Task: estimate the HSE06 result for a S-on-O substitution adjacent to an O vacancy in monoclinic gallium oxide (on the O site with 3 Ga neighbours at a mean 1.91 Å and the O site with 3 Ga neighbours at a mean 1.91 Å, net spin 1 μB at charge +1 and 0 μB at charge 0, in a metastable form at charge 0) (remark: one charge is never the lowest (negative U); such barriers missed their lab check, and real ones can be far lower).
Answer: classical electron capture barrier at charge +1 from the configuration coordinate diagram 0.00 eV and nonradiative electron capture barrier in the Marcus approximation, charge state +1 before capture 0.01 eV

Task: estimate the HISS result for a C-on-O substitution adjacent to a Si-on-Hf substitution in baddeleyite-type hafnium oxide (on the O site with 4 Hf neighbours at a mean 2.20 Å, net spin 1 μB at charge +1 and 0 μB at charge 0) (remark: it has rearranged away from the named sites; one charge is never the lowest (negative U); the host also self-traps holes; such barriers missed their lab check, and real ones can be far lower).
Answer: classical hole capture barrier at charge 0 from the configuration coordinate diagram 1.72 eV and hole capture barrier from Marcus theory (initial charge state 0) 1.80 eV

Task: estimate the HSE06 result for N at an interstitial site in monoclinic zirconia [P2<sub>1</sub>/c] (net spin 1 μB at charge 0 and 0 μB at charge -1, in a metastable form at charge 0) (remark: one charge is never the lowest (negative U); such barriers missed their lab check, and real ones can be far lower).
Answer: classical electron capture barrier at charge 0 from the configuration coordinate diagram 0.38 eV and nonradiative electron capture barrier in the Marcus approximation, charge state 0 before capture 0.27 eV

Q: What does DD-r²SCAN give for a F-on-O substitution adjacent to H at an interstitial site in alpha-alumina [R-3c] (net spin 1 μB at charge +1 and 0 μB at charge 0) (remark: one charge is never the lowest (negative U); one vibration describes it poorly; such barriers missed their lab check, and real ones can be far lower)?
A: The classical electron capture barrier at charge +1 from the configuration coordinate diagram is 1.18 eV, the nonradiative electron capture barrier in the Marcus approximation, charge state +1 before capture is 0.32 eV, the classical hole capture barrier at charge 0 from the configuration coordinate diagram is 0.74 eV and the hole capture barrier from Marcus theory (initial charge state 0) is 0.34 eV.

Task: estimate the r²SCAN result for a Re-on-Ti substitution in rutile titanium dioxide (net spin 1 μB at charge +2 and 2 μB at charge +1, in a metastable form at charge +1) (remark: depends on the cell's size; the host also self-traps holes; from an extrapolated curve; such barriers missed their lab check, and real ones can be far lower).
Answer: classical hole capture barrier at charge +1 from the configuration coordinate diagram 0.31 eV and hole capture barrier from Marcus theory (initial charge state +1) 0.36 eV

Task: estimate the r²SCAN result for a N-on-O substitution in hexagonal lanthanum oxide [P-3m1] (net spin 0 μB at charge +1 and 1 μB at charge 0, in a metastable form at charge 0) (remark: one charge is never the lowest (negative U); from an extrapolated curve; such barriers missed their lab check, and real ones can be far lower).
Answer: classical electron capture barrier at charge +1 from the configuration coordinate diagram 0.02 eV and nonradiative electron capture barrier in the Marcus approximation, charge state +1 before capture 0.03 eV